DFT results

When a (001) surface slab of NbGaF6 (ca. 13 Å thick, in the ordered crystal's own setting, outermost F sites occupied by Br) is calculated with HSE06, the calculated band gap Eg is 3.69 eV.